{"formula": "Rh2Ni2AsP", "sg": "P4mm", "case": "bismuth substitutional on arsenic, 1/4 substitution", "xc": "PBEsol", "energy of substitution [eV]": 2.18}
{"formula": "CdHgZn2TeSe3", "sg": "Pm", "xc": "GAM", "calculated electronic band gap [eV]": 0.00}